Simulation summary

| crystal | symmetry | method | result |
|---|---|---|---|
| U2Ru3P | R-3m | r²SCAN | largest atomic moment 1.05 μB; magnetisation 0.25 T; size of the spin polarisation at Fermi level 49 %; lead of parallel spins over the best other order 38 meV per magnetic atom |
| LiLa2MoO6 | P21/c | r2SCAN+U | largest atomic moment 0.51 μB; magnetisation 0.09 T; lead of parallel spins over the best other order 1 meV per magnetic atom |